Simulation summary

r2SCAN+rVV10 run on freestanding (0001)-oriented α-Al2O3 (corundum structure, R-3c) film 8 cation layers thick, indexed in a 4.8 × 4.8 × 13.0 Å basis, double-sided H2O adsorption, 3 per side per 20 Å² cell (remark: not checked against measurements; sensitive to the arrangement of H; the k-mesh can miss a band edge) finished: mean electron affinity χ of the two faces, referenced to the bulk conduction band minimum = -1.48 eV
rev-vdW-DF2 run on surface reaction RuO(acac)(ads) → Ru(acac)(ads) + O(ads) on Ru(10-11), acac: acetylacetonate (remark: this method puts whole depositions too far uphill; close to its periodic image, so may depend on the cell's size) finished: reaction energy with each species adsorbed separately = -0.20 eV
r²SCAN run on amorphous In-Ga-Zn oxide (In:Ga:Zn = 1:1:2), O atom (bonded to 1 In, 1 Ga and 2 Zn; 3.46 Å from the defect) at an O vacancy holding one H (charge +1; as H on metal; the missing O was bonded to 3 In and 1 Zn; nearest metals Zn at 1.9 Å, In at 2.2 Å, In at 2.3 Å, In at 2.7 Å and Zn at 3.6 Å) (remark: not checked against measurements; a learned potential made the glass; includes a lasting rearrangement of the glass; without the cell's charged background, about 0.2 eV higher per unit of positive charge; with the core hole its sign may differ) finished: O 1s binding energy shift without final-state effects, relative to the O average in the defect-free film = 0.47 eV, change in the atom's initial-state O 1s binding energy on introducing the defect = -0.15 eV
r2SCAN+rVV10 run on clean W(110), surface W atom (bonded to 10 W, and to 3 C of the adsorbate; 0.1 Å above the adsorbate-free surface's top heavy atom) beside intact adsorbed pyridine, surface concentration Γ = 0.88 nm⁻² finished: d_min(W–W) = 2.74 Å, maximum bond distance r_max(W–W) = 3.20 Å, d_min(W_surf–C_ads) = 2.19 Å, max. W-C bond length (substrate-adsorbate) = 2.55 Å
PBE0-D3(BJ)//ωB97X-D3(BJ) run on the gas-phase ligand exchange WH2Cp2 + Al(CH3)3 → WH2(CH3)Cp + Al(CH3)2Cp (remark: not checked against measurements) finished: enthalpy of reaction at 298 K = 223.6 kJ/mol
ωB97X-D3(BJ) run on gas-phase reaction Si(OCH3)3(CH2CH2CH3) + SiH3OH → Si(OCH3)2(OSiH3)(CH2CH2CH3) + CH3OH, second reactant: a molecular model of a lone silanol, in its smallest model; surface modeled: silica finished: ΔS_r(T = 298 K, P = 1 bar) = -4.7 J/(mol K), ΔZPE of reaction = 1.9 kJ/mol
r2SCAN+rVV10 run on SiMe3(OMe) adsorbed on Mo(110), with half a layer of O in threefold hollows (2×1), 0.89 intact molecules per nm² (remark: at best metastable, as a reacted form is lower in r2SCAN+rVV10) finished: net Bader charge of the adsorbate = 0.03 e, work function change upon adsorption = -1.16 eV
ωB97M-V//r2SCAN+rVV10 run on surface-fluorinated β-Ga2O3(010), 11.6 F nm⁻², reaction Ga* + F* + HCOOH(g) → Ga(HCOO)* + HF(g) at a top Ga atom (originally bonded to 3 F and 2 O), in-plane supercell area: 1.37 nm2 (remark: not checked against measurements; the surface is metastable, as it has a lower form) finished: ligand-uptake reaction energy = -1.07 eV
rev-vdW-DF2//r2SCAN+rVV10 run on TiCl4 adsorbed on bare NiO(100), coverage 0.73 per nm², intact (remark: not checked against measurements; no Hubbard U) finished: electronic adsorption energy ΔE_ads, exothermic negative = -2.61 eV
r2SCAN-D4/SMD//B3LYP-D4 run on the aqueous cleavage of the Si-O bond of SiF3-OPO(OH)2 (a cluster model of phosphosilicate glass) by HF with H3O⁺, 3 further explicit waters, etchant at 1 mol/L, its parts already together, associative path (remark: this method missed its lab check) finished: G_rel of the reactant complex (RC) at 25 °C, with the infinitely separated reactants set to zero = -0.9 kJ/mol, ΔG‡(TS1) vs. separated reactants (Si–F formation + H transfer, 25 °C) = 11.7 kJ/mol, ΔG(INT1, adduct) at 25 °C relative to separated reactants = -29.2 kJ/mol, ΔG_TS2 relative to the free reactants (Si-O bond forming, T = 25 °C) = -18.0 kJ/mol, Gibbs free energy of the second intermediate (adduct) relative to the separated reactants at 25 °C = -33.9 kJ/mol, ΔG(TS3, Si–O cleavage) vs. separated reactants at 25 °C = -10.3 kJ/mol
r2SCAN on HSE06 geometries run on Si2N2O (Cmc21), C on N's site next to a vacancy of N, charge +3, spin 1/2, about C1 symmetry, nucleus: O with 2 Si at 1.61 to 1.64 Å, 2.76 Å from the atom with the most spin finished: oxygen-17 quadrupole coupling constant (QCC) = -5.02 MHz, spin density integrated over the atom's Voronoi cell = 0.024 electrons
B3LYP-D4/C-PCM run on third intermediate in the aqueous cleavage of the Si-N bond of Si(NH2)F2-NH2 (a cluster model of silicon nitride) by F⁻, 3 further explicit waters, etchant at 1 mol/L, associative path; at this point: adduct finished: length of the Si–N bond to the leaving group = 1.984 Å, d(Si–O) of the new bond = 1.654 Å, angle between the newly formed bond and the leaving-group bond = 91 degrees
r2SCAN on r2SCAN+rVV10 geometries run on bare CoSi2(111) slab whose topmost trilayer is Si–Co–Si, intact adsorbed CH2, surface concentration Γ = 0.91 nm⁻² finished: work function of the adsorbate-covered surface = 5.10 eV
HISS run on O-vacancy defect near the interface of an amorphous Al2O3 film on amorphous In3GaZn2O8, 2.3 Å from interface 1 in a-In3GaZn2O8, coordinated by 2 Ga and 1 Zn (remark: one site in one model; shallow levels aren't counted; includes a wider rearrangement of the stack; a lower structure may be missing) finished: charge state stable throughout the band gap of amorphous In3GaZn2O8 = 2 e
HSE06-D3//r2SCAN+rVV10 run on Ga(NMe2)3 adsorbed on bare amorphous InGaZnO4, 0.86 intact molecules per nm² (remark: not checked against measurements; the gap nearly closes, so it's sensitive to the cell and method; one small patch, and a learned potential made the glass; counts from the monomer, though the vapour can be largely dimers; a bond of the surface opens) finished: electronic adsorption energy ΔE_ads, exothermic negative = -4.15 eV
r²SCAN run on alpha-quartz SiO2 (P3221), Hf on Si's site next to interstitial H, charge -1, C1 symmetry, local vibrational mode: the 4th highest of 4, mostly of atoms other than the defect's H, in a phonon gap finished: squared amplitude of the normalized mass-weighted eigenvector on an O atom close to the defect = 0.45, squared amplitude of the normalized mass-weighted eigenvector on a Si atom 1.77 Å from the defect H = 0.40